Simulation summary

tetragonal LaYV2O8 (space group I-4), -2% (100) biaxial strain by DFT-r2SCAN -> static dielectric constant 17
tetragonal La2Zn2AsSbO2 (space group P4mm) by DFT (LDA) -> bulk modulus K 77 GPa